DFT results

Formula, Symmetry, System, Theory, Remark, Density of states within about 0.4 eV of the Fermi level [states/eV per atom]
C15 NbCo₂, -, "vanadium substituting for Co, sublattice concentration 1/16", DFT-PBEsol, "doubtful: the average over energy may be far from the value at the Fermi level itself, and can even change the other way", 1.437
Sr3ZnN, Pm-3m, -, r2SCAN+SOC, -, 0.707
Ba2PdCu3Sb4, C222, "Ge substituting for Sb (site 2 of 3), 1 in 12", DFT-HSE06, -, 0.319
Au₇AgIn₂Sb₂, C2/m, -, r2SCAN+SOC, -, 0.379